Simulation summary

## Al2MgB28 (space group P1, triclinic)
the RPA on the volume (on r2SCAN's orbitals) results
RPA atomic volume: 7.85 Å³ per atom

## OsFe2Mn2F15 (space group Cc, monoclinic)
r2SCAN+U results
mass per unit volume: 4.49 g cm⁻³
energy relative to the most stable decomposition products: 50 meV/atom
DOS(EF): 0.41 per eV per atom

## Sc3Co2Pd4Sn3 (space group I4/mmm)
DFT (LDA) results
compression modulus: 159 GPa

## ZnAg2SiS4 (space group I-4, tetragonal)
DFT-r2SCAN results
mean atomic volume: 21 Å³ per atom

## VGa4O8 (space group C2/m, monoclinic)
r2SCAN+U results
remark: the magnetic order is undecided
maximum atomic magnetic moment μ_max: 0.82 Bohr magnetons
spontaneous magnetization: 0.08 T
E(lowest non-FM order) − E(FM): 0.0 meV per magnetic atom

## InAgGe2As4 (space group I-4, tetragonal)
DFT-r2SCAN results
mass per unit volume: 5.57 g cm⁻³
energy relative to the most stable decomposition products: 45 meV/atom
cohesive energy: 3.16 eV/atom
DOS(EF): 0.00 per eV per atom

## AlCuTeS (space group Cc, monoclinic)
DFT-r2SCAN results
compression modulus: 69 GPa

## Al2GeS (space group I-42d)
DFT-HSE06 results
calculated smallest direct gap: 2.12 eV
calculated band gap including spin-orbit coupling: 1.74 eV

## GaIrFe2 (space group P4/mmm, tetragonal)
DFT-r2SCAN results
mean atomic volume: 13 Å³ per atom

## InSe (space group P63/m)
r2SCAN+rVV10 results
net magnetization: 0.0 μB/atom

## FeHf (space group Pm-3m, cubic)
DFT-r2SCAN results
maximum atomic magnetic moment μ_max: 0.92 Bohr magnetons
spontaneous magnetization: 0.00 T
magnitude of the spin polarisation of the Fermi-level density of states: 0.00 %
E(lowest non-FM order) − E(FM): -13.6 meV per magnetic atom

## Mo2Te3 (space group Cmcm, orthorhombic)
r2SCAN+rVV10 results
remark: the magnetic order is undecided
net magnetization: 0.1 μB/atom

## BiAg2IO6 (space group R-3, rhombohedral)
r2SCAN+rVV10 results
net magnetization: 0.0 μB/atom

## GeSb2Se6 (space group P-31m, trigonal)
r2SCAN+rVV10 results
mean atomic volume: 26 Å³ per atom

## ReFeAcSrO6 (space group P4/mmm, tetragonal)
r2SCAN+U results
mass per unit volume: 8.50 g cm⁻³
energy relative to the most stable decomposition products: 71 meV/atom

## V5La2Sb3 (space group Cmcm, orthorhombic)
r2SCAN+rVV10 results
mean atomic volume: 22 Å³ per atom

## zinc pyrovanadate (Zn2V2O7) (space group P-1, triclinic)
DFT-r2SCAN results
energy relative to the most stable decomposition products: 43 meV/atom

## AgCsI2 (space group Cmcm, orthorhombic)
DFT-HSE06 results
calculated Eg: 3.2 eV

## Ru2CaO6 (space group P-31m, trigonal)
DFT-r2SCAN results
mean atomic volume: 13 Å³ per atom

## zincblende copper monobromide, (211) surface
DFT-r2SCAN results
surface energy: 0.1 J/m²

## Sc2B3N5 (space group P2_1, monoclinic)
DFT-r2SCAN results
mass per unit volume: 3.26 g cm⁻³
energy relative to the most stable decomposition products: 137 meV/atom
cohesive energy: 6.62 eV/atom

## MnCrTiC (space group P4/mmm, tetragonal), double counting: fixed, bands: r2scan, kelvin: 600
r2SCAN+DMFT at 600 K with a fixed double counting, paramagnetic results
DMFT bandgap Eg in the PM phase: 0.0 eV
maximum single-axis long-lived local moment of the paramagnetic phase from DMFT: 1.03 Bohr magnetons
largest DMFT instantaneous local moment m_inst along the spin quantisation axis: 2.24 Bohr magnetons

## MgCN2 (space group Pnnm)
the RPA on the volume (on r2SCAN's orbitals) results
RPA atomic volume: 10.43 Å³ per atom

## MnNa2N2 (space group Ibam, orthorhombic)
DFT-PBEsol results
compression modulus: 75 GPa